α-cristobalite SiO2(101) with 4.9 single silanols per nm², band of the bend of OH bonded to Hf and Si (one mode per cell) at the reacting site before the step O-HfCl3* + H2S → O-HfCl2(SH)* + HCl (earlier: HfCl4 binds at O-H and loses Cl as HCl), 1.6 nm² cell
functional: PBEsol
remark: not checked against measurements
IR intensity per cell with the field normal to the surface: 78 km/mol

otherwise H-covered Si(001)-2×1, band of the bend of SiH bonded to three Si (2 modes per cell) at the reacting site after the step Si2H6(g) → Si2H5* + H* (at the two atoms of one dimer (bare Si and bare Si)), 2.4 nm² cell
functional: r2SCAN+rVV10
remark: not checked against measurements; this method's intensities are noisy on Si and Ge, and weak ones by twofold or more; the product may have lower forms
IR intensity per cell with the field normal to the surface: 0.4 km/mol

β-phase Si3N4 (0001) surface with areal densities of 6.0 NH2/nm² and 6.0 NH/nm², band of the antisymmetric deformation of SiH3 bonded to N (2 modes per cell) at the reacting site after the step N-H* + SiH3(NiPr2) → N-SiH3* + HNiPr2, 1.5 nm² per periodic cell
functional: PBEsol
remark: not checked against measurements; the product may have lower forms; rough, from few k-points
IR band intensity per simulation cell (sum over both field directions parallel to the surface): 85 km/mol

hydroxylated (-111)-oriented monoclinic HfO2 surface with 2.3 × 10¹⁴ terminal and 2.3 × 10¹⁴ bridging OH per cm², band of the rock of CH3 bonded to Si (the highest in wavenumber of 3 such; 3 modes per cell) at the reacting site after the step O-H* + SiMe3Cl → O-SiMe3* + HCl, 1.3 nm² per periodic cell
functional: PBEsol
remark: not checked against measurements; the product may have lower forms; rough, from few k-points
IR band intensity per simulation cell (sum over both field directions parallel to the surface): 410 km/mol

hydroxylated (-111) surface of monoclinic ZrO2 with 2.3 terminal OH/nm², 2.3 bridging OH/nm² and 2.3 H2O/nm², band of the O-H stretch of hydrogen-bonded OH bonded to two Zr (3 modes per cell), 1.3 nm² per periodic cell
functional: PBEsol
remark: not checked against measurements; rough, from few k-points
IR band intensity per simulation cell (sum over both field directions parallel to the surface): 2500 km/mol

Al2O3 (amorphous, surface OH: 7.2 nm⁻²), band of the rock of CH3 bonded to Si (mixed with the antisymmetric Si-C stretch of CH3 bonded to Si; the lower in wavenumber of 2 such; 2 modes per cell) at the reacting site after the step O-H* + SiMe3(NMe2) → O-SiMe3* + HNMe2, 1.1 nm² per periodic cell
functional: PBEsol
remark: not checked against measurements; one small patch, and a learned potential made the glass; the product may have lower forms
IR intensity per cell with the field normal to the surface: 9.3 km/mol